According to DFT-r2SCAN, calcium orthostannate (Ca$_2$SnO$_4$) in Pbam has a CBM effective mass of 0.38 m_0.

According to vdW-DF-cx, CdPb5S6 in Cmm2 (remark: doubtful: the gap is so narrow that the bands may be inverted) has a CBM effective mass of 0.24 m_0.

According to GFN1-xTB (tight binding), CSi$_9$ in I$\bar{4}$ (remark: doubtful) has a CBM effective mass of 0.42 m_0.

According to DFT-PBEsol, corundum-type indium oxide (-1.5% uniaxial deformation along [0001]) has a CBM effective mass of 0.16 m_0. Experimentally, unstrained In2O3 (cubic, Ia-3) has an electron mass of 0.3 m_e.

At the DFT (LDA) level, CuHFCl in R3m (+2% (0001) biaxial strain, out-of-plane dimension fixed) shows a CBM effective mass of 0.34 m_0.

At the DFT-PBE level, ordered K$_{0.5}$Li$_{0.5}$NbO$_3$ in R3 shows a CBM effective mass of 0.96 m_0.

At the DFT (LDA) level, Cs$_2$RbTaO$_8$ in I$\bar{4}$2m (biaxial ε$_∥$ = +1%, (001) plane) shows a CBM effective mass of 1.17 m_0.

At the DFT-PBE level, zinc-blende aluminum arsenide in F$\bar{4}$3m (+1.6% (110) biaxial strain, out-of-plane dimension fixed) (remark: doubtful) shows a CBM effective mass of 0.09 m_0. When unstrained AlAs (zincblende, F-43m) is measured, the electron mass is 0.35 m_e (X minimum).